DFT results

1. CsNdCdTe3(130) (Cmcm, #63): r²SCAN+rVV10 E_surf 0.37 J/m2
2. YMg4Pd15(100) (P4/mmm, #123): r2SCAN meta-GGA E_surf 1.55 J/m2
3. V6GeP(111) (Pm-3, #200): r2SCAN meta-GGA E_surf 2.49 J/m2
4. TeSeO4 (Ima2), (110) surface: r2SCAN meta-GGA E_surf 0.47 J/m2
5. Fe3Al2B2 (Cmmm), (101) surface: r2SCAN meta-GGA E_surf 1.93 J/m2
6. C6N4 (P21/c), (012) surface: r²SCAN+D4 E_surf 0.13 J/m2
7. MnCo5Ga2(100) (I4/mmm, #139): r2SCAN meta-GGA E_surf 1.89 J/m2
8. C6O2F4 (P21/c), (010) surface: r²SCAN+rVV10 E_surf 0.20 J/m2
9. ordered Sr0.5Ca0.5Pb3(113) (P4/mmm, #123): r2SCAN meta-GGA E_surf 0.50 J/m2
10. Fe3Co(10-11) (P-6m2, #187): r2SCAN meta-GGA E_surf 2.11 J/m2
11. K2TiS3(111) (C2/c, #15): r2SCAN meta-GGA (remark: perhaps lowered by a distortion) E_surf 0.26 J/m2
12. calcium ferrite-type CaAl2O4 (Pnma), (111) surface: r²SCAN+rVV10 E_surf 1.99 J/m2